hybrid DFT (HSE06) gives Ba2BiO6Os in No. 148 (remark: not the ground state; without LO-TO splitting) a top optical phonon of 756 cm-1.
SOGGA gives Ga3In2P4Sb in No. 160 an elastic constant C44 of 32.69 GPa, a Poisson's ratio (Hill average) of 0.283, a Vickers hardness (empirical estimate) of 5.335 GPa, a longitudinal speed of sound in a polycrystal of 4.923 km/s, a transverse speed of sound in a polycrystal of 2.708 km/s and an elastic Debye temperature of 313.3 K.
PET-OMat-S (machine-learned potential) gives Ni2Ag2Zn in I4/mmm a shear modulus (Hill average) of 42.53 GPa, a Young's modulus (Hill average) of 114.3 GPa, an elastic constant C11 of 168.2 GPa, an elastic constant C12 of 86.87 GPa, an elastic constant C13 of 112.5 GPa and an elastic constant C33 of 140.8 GPa.
DFT (r2SCAN) gives AsBe2Na2P in No. 187 a volume of 17.8 Å³/atom.
DFT (PBEsol) gives NaCaLaBr6 in P3 a static permittivity of 11.5.
rMS-RPBEl gives ScGeS in P4/nmm (on the lattice of YGeS) a computed band gap of 0.00 eV.
DFT (r2SCAN) predicts that Ba2RuS6Sr in No. 148 (remark: not the ground state) has a density of states within about 0.2 eV of the Fermi level of 0.591 states/eV per atom, a spin polarisation near the Fermi level of -87.49 % and a largest spin moment on one atom of 1.743 μB.
hybrid DFT (HSE06) gives Pt3Te2 in No. 155 a bulk modulus of 117 GPa.
DFT (PBEsol) gives NbMoCN in R3m (at 5 GPa) (remark: without LO-TO splitting) a top optical phonon of 728 cm-1.
HISS gives AlB3As2P2 in Fmm2 a bulk modulus of 139 GPa.
MACE-MPA-0 (machine-learned potential) gives GaOTi in No. 129 an energy of formation of -1.23 eV/atom.
Experimentally, unstrained Ni3Al (L12, Pm-3m) has a saturation moment per atom of 0.0575 μB. SOGGA gives γ′-Ni3Al in Pm-3m (+3.6% biaxial strain in the (110) plane, other dimensions held) a net moment of 0.18 μB/atom.
PET-MAD-S 1.6 (machine-learned potential) predicts that CsLiHgSe2 in I-4m2 has a lowest optical phonon at the zone centre (negative if imaginary) of 41.73 cm⁻¹.
DFT (r2SCAN) gives Ge3P4 in No. 227 a volume of 19.3 Å³/atom.
hybrid DFT (HSE06) gives Al3PAsSb in C222 (-1% uniaxial strain along [010]) a computed band gap of 1.57 eV.
HSE06+D3(BJ) gives TiPtS2Se2 in P-3m1 an elastic constant C44 of 33.57 GPa and a Poisson's ratio (Hill average) of 0.202.
SevenNet-l3i5+D3(BJ) (machine-learned potential) gives BeS2Zn in No. 31 a bulk modulus of 85 GPa.
DFT (PBEsol) gives AgInS5Zn3 in No. 1 (at 4 GPa) a static permittivity of 9.1.
DFT (r2SCAN) gives wolframite indium tantalate in No. 13 (biaxial ε∥ = +1%, (001) plane) an energy relative to the unstrained cell of 2.243 meV/atom and a mean in-plane stress, positive in tension of 2.930 GPa.
hybrid DFT (HSE06) predicts that LuBiO4 in P2/c (remark: doubtful) has an energy of formation of -1.98 eV/atom.
DFT (PBEsol) gives Al3GaN3Sb in No. 8 (remark: doubtful: two programs disagree under PBEsol) a density of states within about 0.2 eV of the Fermi level of 0.368 states/eV per atom.
hybrid DFT (HSE06) predicts that CdPb3Se2Te2 in No. 160 has an energy of formation of -0.42 eV/atom.
SevenNet-0 (machine-learned potential) predicts that LaLiS2 in No. 164 has an energy of formation of -1.76 eV/atom.
hybrid DFT (HSE06) predicts that OPtTi2Zr in No. 140 (remark: doubtful: it includes the strain energy of another functional's geometry) has an energy of formation of -1.62 eV/atom.